Simulation summary

| formula | symmetry | functional | plasma frequency along the a axis [eV] | plasma energy along the c axis [eV] |
|---|---|---|---|---|
| tetragonal ScCoC2 | P4/nmm, #129 | r2SCAN | 2.5 | 3.3 |